Calculated properties

According to PBEsol, a rhombohedral Al4 N1 P3(11-20) slab (R3m, rhombohedral) (t_film = 3.7 Å) has an ionization potential (IP) of 5.95 eV. According to LDA, a 2D sheet of triclinic In2 Te3 (P1, triclinic) (2 ML) (remark: doubtful) has an ionization potential (IP) of 5.46 eV. At the HSE12s level, a 2D sheet of monoclinic Ga6 S2 Se1 Te3 (Cm, monoclinic) (1L nanosheet) (remark: doubtful) shows an ionization potential (IP) of 5.73 eV. At the r2SCAN level, a monoclinic Bi2 Ge2 O7(110) slab (C2/m, monoclinic) (t_film = 11.3 Å) shows an ionization potential (IP) of 6.39 eV. At the PBEsol level, a monoclinic Ca1 O6 V2(001) slab (C2/c, monoclinic) (t_film = 8.3 Å) shows an ionization potential (IP) of 6.81 eV. At the HSE06 level, a tetragonal Cd5 O1 S4(100) slab (I-4m2, tetragonal) (t_film = 6.1 Å) (remark: doubtful: the cells may differ in a second way, such as a distortion that only some of them made, so their differences needn't come from the stated change) shows an ionization potential (IP) of 6.09 eV. At the HSE06 level, a tetragonal Ba2 S6 Th1(100) slab (P42/nmc, tetragonal) (t_film = 10.9 Å) shows an ionization potential (IP) of 4.92 eV. According to BLYP, the (111) surface of Tl2ReCl6 (Fm-3m) (16.9 Å film) (remark: not the ground state) has an ionization potential (IP) of 5.19 eV.